DFT results

non-crystalline Ge0.38Te0.29Se0.27Sb0.06
functional: r²SCAN with HSE06's shift
remark: a learned potential made the glass; this method failed a lab check: Tauc gap, between like materials
computed Tauc gap: 0.639 eV

non-crystalline silicon magnesium oxynitride (Si0.56Mg0.44O0.654N0.604)
functional: r²SCAN+rVV10
remark: a learned potential made the glass; this method failed its lab check; its conductivities tend to be low
Allen-Feldman thermal conductivity (100 K): 0.522 W/(m K)
Allen-Feldman thermal conductivity (150 K): 0.794 W/(m K)
Allen-Feldman thermal conductivity (200 K): 0.988 W/(m K)
Allen-Feldman thermal conductivity (250 K): 1.13 W/(m K)
Allen-Feldman thermal conductivity (400 K): 1.35 W/(m K)
Allen-Feldman thermal conductivity (500 K): 1.43 W/(m K)

non-crystalline S0.73Sb0.18As0.09
functional: a learned potential
density: 3.217 g/cm³
number density: 37.208 atoms/nm³

non-crystalline indium-germanium-tellurium (20 at.% In, 20 at.% Ge and 60 at.% Te)
functional: r²SCAN+rVV10
remark: a learned potential made the glass
electronic dielectric constant: 15.9
static dielectric constant: 29.2

non-crystalline silicon aluminum calcium oxynitride (Si0.7Al0.2Ca0.1O0.863N0.625)
functional: r²SCAN with HSE06's shift
remark: a learned potential made the glass
computed Tauc gap: 5.346 eV
refractive index at 633 nm: 1.773

non-crystalline Se0.56Sb0.25Ge0.19
functional: r²SCAN+rVV10
remark: a learned potential made the glass
mean Born charge (Ge): 2.34 e
mean Born charge (Sb): 2.56 e
mean Born charge (Se): -1.90 e

non-crystalline Hf0.62Ta0.22Si0.16O2.11
functional: r²SCAN+rVV10
remark: a learned potential made the glass
harmonic heat capacity (500 K): 0.358 J/(g K)
harmonic heat capacity (600 K): 0.372 J/(g K)

non-crystalline silicon aluminum oxynitride (Si0.62Al0.38O1.362N0.299)
functional: r2SCAN meta-GGA
remark: a learned potential made the glass
formation energy: -2.579 eV/atom